Computed values

Mg-substituted AlP (F-43m, Al-site dopant fraction 6.25%, dopant concentration 1.5×10²¹ cm⁻³), periodic array of neutral dopants, at the undoped r2SCAN lattice, no spin-orbit coupling by r2SCAN (remark: not checked against measurements) → number of free holes per dopant 1
ZrO2 + 3.12 at.% Ba + 6.25 at.% Nb (cation basis), orthorhombic Pbca, antipolar, stress-free, one quasi-random Zr29Nb2BaO64 cell by HSE06 on r2SCAN+rVV10 geometries (remark: not checked against measurements) → highest filled level relative to the polar Pca21 phase's (aligned at the anions) 0.09 eV, lowest empty level relative to the polar Pca21 phase's (aligned at the anions) 0.00 eV
capacitor stack at 0 V (film: wurtzite Al0.86Sc0.14N (0001), both electrodes: Ti (0001)), 8 cation planes thick, ordered alloy with zigzag chains of the rarer cation, hcp Ti strained to fit the film, single domain, planes counted from the interface that the polarization points away from by r2SCAN+rVV10 (remark: not checked against measurements; an interface reacted) → mean cation Bader charge in cation plane 1 1.65 e, mean cation Bader charge in cation plane 2 2.32 e, mean cation Bader charge in cation plane 3 2.32 e, mean cation Bader charge in cation plane 4 2.32 e, mean cation Bader charge in cation plane 5 2.32 e, mean cation Bader charge in cation plane 6 2.32 e
tetragonal (P42/nmc) Hf0.5Zr0.5O2 with Ga on 6.25% of the cation sites and P on 6.25% of the cation sites, stress-free, one quasi-random Hf14Zr14Ga2P2O64 cell by HSE06 (remark: the same calculation in r2SCAN+rVV10 missed its lab check; the tetragonal cell is distorted, and is tetragonal only on average) → mean static permittivity (at fixed strain) 28.1, lowest principal static permittivity (at fixed strain) 20.2, middle principal static permittivity (at fixed strain) 29.8, highest principal static permittivity (at fixed strain) 34.4
4H-SiC, (Ge_Si–V_Si) defect complex, on the hexagonal site of Si and the hexagonal site of Si, net spin 3 μB at charge -1 and 2 μB at charge -2, in a metastable form at charge -2 by r2SCAN (remark: the spin is unsure; the pair isn't bound at some charges; such barriers missed their lab check, and real ones can be far lower) → Marcus capture barrier (electron capture at charge -1) 0.05 eV, Marcus capture barrier (hole capture at charge -2) 2.49 eV
S absorbed interstitially just under the (10-11) surface of Ru, 1.5 S atoms/nm², most stable site 2.15 to 4.3 Å deep by rev-vdW-DF2 (remark: this method missed its lab check on pure metals; a host atom moved far off its site) → absorption energy (S taken from gaseous H2S minus H2, negative if exothermic) 2.51 eV, energy relative to S on the surface 5.64 eV
(110)-oriented tungsten with 7.1 × 10¹⁴ chlorine atoms/cm² added to its bare surface, recoil ejection of WCl2 from the surface, kick along the outward normal to the group WCl2 as a whole with ligands that it shared with its neighbours, which has 10 W-W and 4 Cl-W bonds to the surface and whose W lies 1.93 Å below the highest atom, 0.85 nm² cell at 0 K by r2SCAN+rVV10 on r2SCAN geometries (remark: the same calculation in r2SCAN missed its lab check on differences between elements' cohesive energies) → frozen-atom removal energy (to take neutral WCl2 far away with every atom frozen) 13.15 eV
amorphous HfO2 surface with F at an areal density of 6.7 atoms/nm², surface Hf atom (bonded to 5 O and F, and to Cl of the adsorbate; 3.4 Å below the adsorbate-free surface's top heavy atom) beside intact adsorbed SiCl4, coverage 0.84 per nm² by PBEsol ΔSCF on r2SCAN+rVV10 geometries (remark: its lab check passed, but had no case like this; one small patch, and a learned potential made the glass; the surface is metastable, as it has a lower form; at best metastable, as a reacted form is lower; less sure for a transition metal in a compound) → core-level Hf 4f7/2 binding-energy shift (relative to the substrate's own line) 0.66 eV